r2SCAN predicts that the (10-14) surface of Ca2Mg2Zn15 in R-3m has a surface formation energy of 0.98 J m⁻². r2SCAN gives the (001) tetragonal RuSb<sub>2</sub>O<sub>6</sub> surface in P4<sub>2</sub>/mnm, no. 136 a surface formation energy of 0.70 J m⁻². r2SCAN+rVV10 gives the (100) surface plane of cubic tin(IV) sulfide (SnS<sub>2</sub>) in Fd-3m, no. 227 a surface formation energy of 0.52 J m⁻². r2SCAN+rVV10 gives the (01-18) rhombohedral ScSbS<sub>3</sub> surface in R3m, no. 160 a surface formation energy of 0.49 J m⁻². r2SCAN gives the (017) orthorhombic TaV<sub>3</sub>B<sub>6</sub> surface in Amm2, no. 38 a surface formation energy of 2.80 J m⁻². r2SCAN predicts that the (001) tetragonal La<sub>2</sub>NdGa<sub>3</sub>Al<sub>2</sub>O<sub>12</sub> surface in I4<sub>1</sub>/acd, no. 142 has a surface formation energy of 1.42 J m⁻². r2SCAN predicts that the (110) surface plane of cubic K<sub>2</sub>WO<sub>3</sub>(TeO<sub>3</sub>) in P2<sub>1</sub>3, no. 198 has a surface formation energy of 0.39 J m⁻². r2SCAN predicts that the (10-16) trigonal TiSi<sub>3</sub>C<sub>4</sub> surface in P3m1, no. 156 (remark: may be polar) has a surface formation energy of 2.69 J m⁻². r2SCAN predicts that the (011) monoclinic TlV<sub>3</sub>O<sub>8</sub> surface in P2<sub>1</sub>/m, no. 11 has a surface formation energy of 0.36 J m⁻². r2SCAN+rVV10 gives the (10-10) surface of Hf4GeN3 in P63/mmc a surface formation energy of 2.17 J m⁻². r2SCAN predicts that the (010) monoclinic Na<sub>2</sub>AlTaO<sub>5</sub> surface in Cc, no. 9 has a surface formation energy of 1.33 J m⁻². r2SCAN+rVV10 gives the (100) surface of AgAuGa2Te4 in I-4 a surface formation energy of 0.56 J m⁻². r2SCAN+rVV10 predicts that the (112) tetragonal Mo<sub>3</sub>Sb<sub>4</sub>AsTe<sub>2</sub> surface in I4/mmm, no. 139 has a surface formation energy of 1.25 J m⁻². r2SCAN gives the (101) surface of Zn2GeSiAs4 in I-4 a surface formation energy of 0.79 J m⁻². r2SCAN+rVV10 gives the (21-30) hexagonal NbOF surface in P6<sub>3</sub>mc, no. 186 a surface formation energy of 1.27 J m⁻². r2SCAN gives the (011) surface of C2ON2 in Pbcn a surface formation energy of 0.49 J m⁻².